binary-encounter-Bethe (BEB) theory on Hartree-Fock orbitals with an ωB97M-V threshold run on gaseous 2-C5F8, name: octafluoro-2-pentyne (remark: not checked against measurements) finished: total electron-impact ionization cross section at 200 eV = 12.9 Å², total electron-impact ionization cross section at 500 eV = 8.62 Å², total electron-impact ionization cross section at 1000 eV = 5.53 Å²
DD-RSH-CAM run on monoclinic B4C (Cm, #8), point defect Sb_C, site 2a, first coordination shell 6 × B, average site–B distance 1.74 Å (remark: this method missed its lab check) finished: highest stable charge = 1 e, lowest stable charge = -1 e